Calculated properties

With r²SCAN, we obtain for HgCd4Te5 (100) [I-4m2, No. 119] (4.6 Å thin film) an E_surf of 0.21 J/m².
Calculations on the (100) surface of stishovite (silica) (6.3 Å thin film) with MACE-MPA-0 (machine-learned potential) yield an E_surf of 0.99 J/m². Experimentally, SiO2 (amorphous) has a mean surface energy of 0.259 J/m² (296 K, heat of solution).
With r²SCAN, we obtain for Cd2NaCsSb2 (11-20) [P-3m1, No. 164] (4.8 Å thin film) an E_surf of 0.32 J/m².
With GGA-PBEsol, we obtain for the (010) surface of CdZn3S3Se [Cm] (3.9 Å film) an E_surf of 0.36 J/m².